According to r2SCAN+rVV10, the reaction B-C + HF → B-F + H-C of one molecule with one B-C bond in a-SiBCN (8 at.% H, Si28B24N54C8H10 supercell) (at one 1.55 Å bond picked for a low transition state, with the attacked B bonded to 2 N and 1 C, and the leaving C to 3 B and 1 Si at angles of 93°, 99° and 105° to the bond, with the molecule beside it, before it reacts) (remark: the glass is a bond-switching model) has a partial charge of the attacked boron from Bader analysis of 2.17 e, a QTAIM charge of the leaving C atom of -2.58 e, a Bader charge of the fluorine from the molecule of -0.81 e and a net Bader charge on the transferring H of 0.71 e.